Calculated properties

We ran DFT (r2SCAN) on the Co interstitial (Co(i)) in zircon-type ZrSiO4 (remark: a lower state may be missing) and found that its local magnetic moment on the Co atom in charge state 0, within its PAW sphere is 1.24 Bohr magnetons.